First-principles data

alpha-quartz GeO2 (P3121)
functional: r2SCAN+D3(BJ)
computed E_g: 3.85 eV
observed: band gap = 6.6 eV (hexagonal, quartz type)

Ti4PdPt3Sn4 (P-43m), on the lattice of Ti4PdPt3Ge4
functional: DFT (PBEsol)
computed E_g: 0.87 eV

In₃AlGa₂P₃As₃ (P31m, No. 157), (0001) biaxial strain, ε = +1%
functional: HSEsol
computed E_g: 0.55 eV

ordered W₅Ge₀.₅Si₂.₅ (Fmm2, No. 42), under uniaxial strain of +2.4% in the [010] direction
functional: DFT (PBEsol)
computed E_g: 0.00 eV

WTiS₃Se (P3m1, No. 156), at p = 6 GPa
functional: GFN1-xTB (tight binding)
computed E_g: 0.00 eV

GeTiO4 (P321), on the lattice of GeSiO4
functional: HSE03
computed E_g: 5.26 eV

ordered Sn₀.₁₂₅Si₀.₃₇₅Ge₀.₅ (P4̄m2, No. 115)
functional: DFT (PBE)
computed E_g: 0.27 eV

AlTaO₄ (I4₁md, No. 109)
functional: HSE06@PBE
computed E_g: 4.62 eV

YScAl₂N₄ (Pmm2, No. 25)
functional: GW (G0W0@PBE)
computed E_g: 1.77 eV

YAlO3 (R32), -2% uniaxial strain along [0001]
functional: HSE06@PBE
computed E_g: 5.89 eV

La₃LuO₆ (Cm, No. 8)
functional: HSEsol
computed E_g: 5.31 eV

RuNi (R3̄m, No. 166), +1.6% (0001) biaxial strain, out-of-plane dimension fixed
functional: SCAN
computed E_g: 0.00 eV